First-principles data

cubic magnesium zinc selenide (MgZn$_3$Se$_4$) (#215), substitutional vanadium impurity at the Zn site, ordered phase of the alloy / r²SCAN with HSE06 band edges (remark: such peaks were too low in GaN; this method missed its lab check on levels) / emission maximum assuming radiative hole capture by a center of charge 0: 1.18 eV
Al$_2$MgO$_4$ spinel, Si interstitial (Si$_{\mathrm{i}}$) / r²SCAN with HSE06 band edges (remark: a lower state may be missing; an unsure finite-size correction; such peaks were too low in GaN) / emission maximum assuming radiative hole capture by a center of charge +2: 1.23 eV
cubic BP, Mn interstitial (Mn$_{\mathrm{i}}$) / r²SCAN with HSE06 band edges (remark: a lower state may be missing; such peaks were too low in GaN) / emission maximum assuming radiative hole capture by a center of charge -1: 1.38 eV
2H-MoSe$_2$, substitutional Ce impurity at the Mo site (Ce$_{\mathrm{Mo}}$) / r²SCAN+rVV10 with HSE06 band edges (remark: such peaks were too low in GaN; not checked against measurements) / emission maximum assuming radiative hole capture by a center of charge -2: 0.68 eV
cubic magnesium cadmium telluride (Mg$_3$CdTe$_4$) (#215), substitutional vanadium impurity at the Cd site, ordered phase of the alloy / r²SCAN+rVV10 with HSE06 band edges (remark: such peaks were too low in GaN; this method missed its lab check on levels) / photoluminescence peak energy for radiative recombination of a conduction-band electron with the defect in charge state +1: 1.18 eV
tetragonal TiBaO$_3$, substitutional Nb impurity at the Ba site (Nb$_{\mathrm{Ba}}$) / r²SCAN with HSE06 band edges + a polaron self-interaction correction (remark: the perfect host is probably unstable at 0 K; such peaks were too low in GaN) / emission maximum assuming radiative hole capture by a center of charge +2: 1.58 eV
tetragonal gallium aluminum antimonide (GaAlSb$_2$) (#115), W interstitial (W$_{\mathrm{i}}$), ordered phase of the alloy / r²SCAN+rVV10 with HSE06 band edges (remark: a lower state may be missing; such peaks were too low in GaN) / photoluminescence peak energy for radiative recombination of a conduction-band electron with the defect in charge state +1: 0.50 eV
tetragonal indium aluminum phosphide (InAlP$_2$) (#115), substitutional Ba impurity at the In site (Ba$_{\mathrm{In}}$) / r²SCAN with HSE06 band edges (remark: such peaks were too low in GaN; this method missed its lab check on levels) / photoluminescence peak energy for radiative recombination of a conduction-band electron with the defect in charge state 0: 1.19 eV
cubic gallium aluminum phosphide (GaAl$_3$P$_4$) (#215), substitutional Au impurity at the Ga site (Au$_{\mathrm{Ga}}$), ordered phase of the alloy / r²SCAN with HSE06 band edges (remark: such peaks were too low in GaN) / photoluminescence peak energy for radiative recombination of a conduction-band electron with the defect in charge state 0: 1.13 eV
sphalerite ZnTe, substitutional Sc impurity at the Zn site (Sc$_{\mathrm{Zn}}$) / r²SCAN+rVV10 with HSE06 band edges + a polaron self-interaction correction (remark: a charge may not be stable; such peaks were too low in GaN; this method missed its lab check on levels) / emission maximum assuming radiative hole capture by a center of charge 0: 1.54 eV
rhombohedral LaAlO3 (R-3c), Ge on La's site / r²SCAN with HSE06 band edges (remark: such peaks were too low in GaN; this method missed its lab check on levels) / photoluminescence peak energy for radiative recombination of a conduction-band electron with the defect in charge state +1: 1.52 eV
monoclinic Al$_7$BN$_8$ (#8), substitutional Ce impurity at the Al site (Ce$_{\mathrm{Al}}$), ordered alloy, Wyckoff position 4b, coordinated by 4 N at an average distance of 1.90 Å / r²SCAN with HSE06 band edges (remark: such peaks were too low in GaN; not checked against measurements) / emission maximum assuming radiative hole capture by a center of charge 0: 2.19 eV
2H-MoTe$_2$ (#194), substitutional Br impurity at the Te site (Br$_{\mathrm{Te}}$) / r²SCAN+rVV10 with HSE06 band edges (remark: such peaks were too low in GaN; this method missed its lab check on levels) / emission maximum assuming radiative hole capture by a center of charge 0: 0.89 eV
zinc-blende CdTe, substitutional F impurity at the Te site (F$_{\mathrm{Te}}$) / r²SCAN+rVV10 with HSE06 band edges (remark: such peaks were too low in GaN; this method missed its lab check on levels) / emission maximum assuming radiative hole capture by a center of charge -1: 0.44 eV
cubic TiSrO$_3$, substitutional Ag impurity at the Ti site (Ag$_{\mathrm{Ti}}$) / r²SCAN with HSE06 band edges (remark: such peaks were too low in GaN) / emission maximum assuming radiative hole capture by a center of charge -2: 1.08 eV
cubic Zn$_4$SeS$_3$ (#215), substitutional C impurity at the Se site (C$_{\mathrm{Se}}$), ordered phase of the alloy / r²SCAN with HSE06 band edges (remark: such peaks were too low in GaN) / emission maximum assuming radiative hole capture by a center of charge -2: 1.30 eV
α-quartz GeO$_2$ (#152), Au interstitial (Au$_{\mathrm{i}}$) / r²SCAN with HSE06 band edges (remark: a lower state may be missing; such peaks were too low in GaN) / emission maximum assuming radiative hole capture by a center of charge -1: 2.82 eV
triclinic Ge$_4$Se$_3$S (#2), substitutional Sn impurity at the S site (Sn$_{\mathrm{S}}$), ordered phase of the alloy / r²SCAN+rVV10 with HSE06 band edges (remark: a lower state may be missing; a charge may not be stable; such peaks were too low in GaN) / photoluminescence peak energy for radiative recombination of a conduction-band electron with the defect in charge state 0: 0.50 eV
stibnite Sb2S3 (Pnma), Bi on S's site, on the 4c site with 3 Sb neighbours at a mean 2.75 Å / r²SCAN+rVV10 with HSE06 band edges (remark: a lower state may be missing; such peaks were too low in GaN; this method missed its lab check on levels) / emission maximum assuming radiative hole capture by a center of charge -1: 0.62 eV
cubic indium aluminum phosphide (InAl$_3$P$_4$) (#215), substitutional Si impurity at the P site (Si$_{\mathrm{P}}$), ordered phase of the alloy / r²SCAN with HSE06 band edges (remark: such peaks were too low in GaN; this method missed its lab check on levels) / photoluminescence peak energy for radiative recombination of a conduction-band electron with the defect in charge state 0: 1.38 eV
sphalerite (ZnS), substitutional Bi impurity at the S site (Bi$_{\mathrm{S}}$) / r²SCAN with HSE06 band edges (remark: such peaks were too low in GaN; this method missed its lab check on levels) / emission maximum assuming radiative hole capture by a center of charge -1: 1.51 eV
cubic gallium aluminum phosphide (Ga$_3$AlP$_4$) (#215), substitutional Mo impurity at the Ga site (Mo$_{\mathrm{Ga}}$), ordered phase of the alloy / r²SCAN with HSE06 band edges (remark: such peaks were too low in GaN) / photoluminescence peak energy for radiative recombination of a conduction-band electron with the defect in charge state +1: 1.09 eV
cubic Al$_8$SbAs$_7$ (#216), substitutional Br impurity at the Sb site (Br$_{\mathrm{Sb}}$), ordered phase of the alloy / r²SCAN with HSE06 band edges (remark: such peaks were too low in GaN) / emission maximum assuming radiative hole capture by a center of charge 0: 1.08 eV
cubic Al$_4$Sb$_3$As (#215), substitutional Hf impurity at the Al site (Hf$_{\mathrm{Al}}$), ordered phase of the alloy / r²SCAN+rVV10 with HSE06 band edges + a polaron self-interaction correction (remark: such peaks were too low in GaN; this method missed its lab check on levels) / emission maximum assuming radiative hole capture by a center of charge 0: 1.06 eV